| crystal | symmetry | system | functional | remark | result |
|---|---|---|---|---|---|
| CuMnNi₂(1 0 0) surface | I4/mmm | 5.4 Å thin film | DFT-PBEsol | - | density of states within about 0.2 eV of the Fermi energy 0.799 states/eV per atom; spin polarisation near the Fermi level -5.16 %; maximum site-projected spin moment 3.736 μ_B |
| C₄MoTi₆V | R3m | neutral C vacancy (Vac_C) (next to 6 Ti), 24-atom cell, chemical potentials of the pure elements | DFT-r2SCAN | - | defect formation energy 2.87 eV |
| Si₆TiV₂ | C222 | neutral vanadium vacancy (Vac_V), 36-atom cell, chemical potentials of the pure elements | DFT-r2SCAN | - | defect formation energy 3.81 eV |
| BaLa₂Mg₃ | P4/mmm | neutral O interstitial (Oᵢ), 24-atom simulation cell | DFT-r2SCAN | - | density of states within about 0.4 eV of the Fermi energy 0.929 states/eV per atom |
| Pb4Sn2S3Se3 | P1 | Tl substituting for Pb (site 4 of 4), 1 in 8 | PET-OMAD-S (machine-learned potential) | - | substitution energy E_sub 0.36 eV |
| BaSr2CaSb2O | I4mm | - | DFT-HSE06 | - | calculated Eg (direct) 1.540 eV |
| GaPtTi(112̄0) surface | P6₃/mmc | 4.4 Å thin film | TM | - | workfunction 4.72 eV |
| AsCs₂Tl(0 1 0) surface | P2₁/m | 9.9 Å thin film | SCAN | doubtful: it includes the strain energy of another functional's geometry | surface energy σ 0.22 J/m² |
| Ag₃Au₅Ti₄ | Imm2 | - | AM05 | doubtful: it includes the strain energy of another functional's geometry | formation enthalpy -0.21 eV atom⁻¹ |
| Co2AlSi2 | P-3m1 | Tl substituting for Al, 1 in 6 | DFT-HSE06 | - | substitution energy E_sub 3.70 eV |
| In₂MnO₆Sn | R3̄ | neutral In vacancy (VIn), 30-atom simulation cell | PBEsol+DMFT | not the ground state | long-time d-shell moment in the paramagnet (maximum over sites) 4.880 μ_B; largest instantaneous d-shell magnetic moment 4.892 μ_B |
| BaCuBi | P-6m2 | neutral Bi vacancy, 24-atom cell | LAK | - | density of states within about 0.4 eV of the Fermi energy 0.430 states/eV per atom |
| I (elemental iodine) | Cmcm | substitutional Se (SeI) (site 2 of 2), 1 out of 32 | MN15 | - | total spin moment per cell 1 μ_B; maximum site-projected spin moment 0.472 μ_B |
| GdMn₃O₁₂V₄ | Im3̄ | neutral Gd antisite on the Mn site (Gd_Mn), 40-atom cell, chemical potentials of the pure elements | DFT-PBEsol | - | defect formation energy -3.66 eV |
| ScSe₂(0 0 1) surface | C2/m | 10.4 Å thin film | r2SCAN+rVV10 | - | ionization energy 5.49 eV |
| Cd₃Hg₃SeTe₅ | P3m1 | neutral Cd vacancy (VCd) (site 2 of 3), 36-atom simulation cell | PBEsol0 | doubtful: the moment doesn't fit the electron count, so bands are partly filled on this k-mesh | calculated E_LUMO − E_HOMO 0.000 eV; total spin moment per cell 0.500 μ_B; maximum site-projected spin moment 0.072 μ_B |